Calculated properties

Compound & Symmetry & Case & Method & Maximum eigenvalue of the atom's 3×3 on-site Hessian block (all other atoms frozen) [eV/Å²] & Middle eigenvalue of the on-site force-constant matrix with all other atoms held fixed [eV/Å²] & on-site force constant along the softest direction (all other atoms fixed) [eV/Å²] \\
\hline
4H-SiC & P6$_{3}$mc & S substitutional on C (SC), 4H polytype, charge 0, Cs symmetry, atom: the defect's S, with 4 Si as neighbours & DFT (r2SCAN) & 20.3 & 20.0 & 13.1 \\